When AlTaTe4 (P2/m) is calculated with LDA (VWN) (remark: doubtful: the k-mesh, or the interpolation on it, may be too coarse), the density of electronic states g(E) within roughly 0.2 eV on either side of the Fermi level is 0.339 states/eV per atom. We ran DFT (r2SCAN) on platinum (Fm-3m) and found that its density of electronic states g(E) within roughly 0.2 eV on either side of the Fermi level is 1.760 states/eV per atom and its mean Fermi speed is 4.319 10⁵ m/s. We ran PBE+D3(BJ) on ferrous sulfide (P4/nmm) and found that its density of electronic states g(E) within roughly 0.2 eV on either side of the Fermi level is 0.519 states/eV per atom and its mean Fermi speed is 3.165 10⁵ m/s. We ran DFT-PBEsol on a slab model of the (0001) surface of aluminium (approximately 7 Å thick, with In on the outermost Al sites) (remark: doubtful) and found that its density of electronic states g(E) within roughly 0.2 eV on either side of the Fermi level is 0.420 states/eV per atom. When the (111) surface of W (Im-3m) (16.4 Å film) is calculated with r2SCAN+rVV10, the density of electronic states g(E) within roughly 0.2 eV on either side of the Fermi level is 0.454 states/eV per atom. We ran DFT (LDA) on hcp zirconium(0001) (slab thickness = 7.7 Å) and found that its density of electronic states g(E) within roughly 0.2 eV on either side of the Fermi level is 1.649 states/eV per atom. We ran DFT-PBE on CaAl2PbSi (P3m1) and found that its density of electronic states g(E) within roughly 0.2 eV on either side of the Fermi level is 0.255 states/eV per atom. We ran DFT-PBEsol on a slab model of the (0001) surface of CoNi2 (approximately 12 Å thick, {111} in cubic notation, with ruthenium replacing the outermost nickel) and found that its density of electronic states g(E) within roughly 0.2 eV on either side of the Fermi level is 1.366 states/eV per atom, its spin polarization near the Fermi level is -27.35 % and its highest spin magnetic moment among all atomic sites is 1.301 μ_B. We ran DFT-PBE on PdNiGeSi(100) (Pmn2_1) (slab thickness = 8.4 Å) and found that its density of electronic states g(E) within roughly 0.2 eV on either side of the Fermi level is 0.443 states/eV per atom. We ran DFT-PBEsol on the (010) surface of W3Ge2Si4 (Fmm2) (13.8 Å film) and found that its density of electronic states g(E) within roughly 0.2 eV on either side of the Fermi level is 0.526 states/eV per atom. We ran rSCAN on a freestanding sheet of NbMoSe4 (Pmma) (1 layer thick) and found that its density of electronic states g(E) within roughly 0.2 eV on either side of the Fermi level is 0.612 states/eV per atom. When MnP-type CrP (Pnma) is calculated with DFT-PBEsol, the density of electronic states g(E) within roughly 0.2 eV on either side of the Fermi level is 0.886 states/eV per atom. We ran DFT-PBEsol on the (110) surface of NiSi (Pmmn) (4.4 Å film) (remark: doubtful) and found that its density of electronic states g(E) within roughly 0.2 eV on either side of the Fermi level is 0.346 states/eV per atom. When CsCl-type ScAg(110) (slab thickness = 7.2 Å) is calculated with PW91, the density of electronic states g(E) within roughly 0.2 eV on either side of the Fermi level is 1.214 states/eV per atom. When the (100) surface of AlSb (I-4m2) (13.7 Å film) is calculated with DFT-PBE, the density of electronic states g(E) within roughly 0.2 eV on either side of the Fermi level is 0.405 states/eV per atom. When the (11-20) surface of CuZnS2 (P3m1) (5.6 Å film) is calculated with DFT (r2SCAN), the density of electronic states g(E) within roughly 0.2 eV on either side of the Fermi level is 0.468 states/eV per atom. We ran WC on a (10-10) film of AgTiGe (about 12 Å thick (on the ordered crystal's own axes), with Tl for the outermost Ag) and found that its density of electronic states g(E) within roughly 0.2 eV on either side of the Fermi level is 0.886 states/eV per atom, its spin polarization near the Fermi level is -1.28 % and its highest spin magnetic moment among all atomic sites is 0.183 μ_B. We ran DFT (r2SCAN) on the (11-20) surface of TaGe2Sb (R3m) (7.3 Å film) and found that its density of electronic states g(E) within roughly 0.2 eV on either side of the Fermi level is 0.361 states/eV per atom. We ran DFT (r2SCAN) on GdScSi2(110) (Amm2) (slab thickness = 8.4 Å) and found that its density of electronic states g(E) within roughly 0.2 eV on either side of the Fermi level is 0.631 states/eV per atom, its spin polarization near the Fermi level is 9.17 % and its highest spin magnetic moment among all atomic sites is 7.137 μ_B. When CoAgSi4 (R-3m) is calculated with DFT-PBE, the density of electronic states g(E) within roughly 0.2 eV on either side of the Fermi level is 0.453 states/eV per atom. When VAlO3(0001) (R-3) (slab thickness = 18.2 Å) is calculated with DFT-PBEsol, the density of electronic states g(E) within roughly 0.2 eV on either side of the Fermi level is 0.651 states/eV per atom, the spin polarization near the Fermi level is 99.67 % and the highest spin magnetic moment among all atomic sites is 1.329 μ_B. We ran DFT-PBE on LaRu2Si2(101) (I4/mmm) (slab thickness = 7.8 Å) and found that its density of electronic states g(E) within roughly 0.2 eV on either side of the Fermi level is 0.796 states/eV per atom. We ran DFT (LDA) on body-centered tetragonal elemental tin (I4/mmm) and found that its density of electronic states g(E) within roughly 0.2 eV on either side of the Fermi level is 0.495 states/eV per atom and its mean Fermi speed is 16.23 10⁵ m/s. When CuAuSn (I4/mmm) is calculated with DFT (r2SCAN), the density of electronic states g(E) within roughly 0.2 eV on either side of the Fermi level is 0.277 states/eV per atom.